PBEsol predicts that Ag3AlGa2S6 in P31m (P31m order with 33% unlike pairs) has a median optical transition energy E_med of 4.455 eV and a relative energy taking the P31m atomic ordering with 67% unlike-species pairs as zero of -0.298 meV per atom.

N12 gives Ti2GaN in R-3m a ΔH_f of -1.2 eV/atom.

PET-OMAD-S (machine-learned potential) predicts that Zr5Ta in P-62m has a mean atomic volume of 22 Å^3/atom.

SevenNet-l3i5 (machine-learned potential) gives CeCuO3 in R-3c a ΔH_f of -2.1 eV/atom.

r²SCAN+D3(BJ) predicts that C10H6I2N2O4 in P-1 has a ΔH_f of -0.3 eV/atom.

mBEEF predicts that MnCoZn2 in I4/mmm has a DOS near E_F (about ±0.2 eV) of 0.275 states/eV per atom, an average Fermi velocity of 7.027 10⁵ m/s, a degree of spin polarisation around E_F of -10.26 % and a largest atomic spin magnetic moment of 3.643 μ_B.

r2SCAN gives TiWNiCu in Pm an a-axis lattice constant of 5.624 Å, a length of lattice vector b of 3.249 Å, a lattice parameter c of 5.933 Å, a theoretical density of 10.84 g/cc, a mean nearest-neighbour distance of 2.546 Å and a ∠(a, c) of the conventional cell of 90.34 deg.

r²SCAN+D3(BJ) predicts that ZrP2O6H2 in P-3m1 (+1.6% biaxial strain in the (0001) plane) has an orientationally averaged effective hole mass (harmonic average) of 1.874 m_0, a strain energy of 3.985 meV per atom and a mean in-plane stress σ_∥ (positive = tensile) of 3.410 GPa.

PBE0@PBE gives In2AsP in Pmc21 a calculated E_g of 1.4 eV.

r²SCAN+rVV10 predicts that TaV2Ni6Zn3 in Cmmm has a DOS near E_F (about ±0.4 eV) of 0.611 states/eV per atom.

r2SCAN predicts that Nb3B4 in Immm (+2.4% biaxial strain in the (010) plane, other dimensions held) has a DOS near E_F (about ±0.2 eV) of 0.288 states/eV per atom, a strain energy of 24.50 meV per atom and a mean in-plane stress σ_∥ (positive = tensile) of 15.02 GPa.

LDA predicts that C26H16O2 in P21/c (+2% biaxial strain in the (010) plane) has a calculated direct gap E_g,dir of 1.877 eV.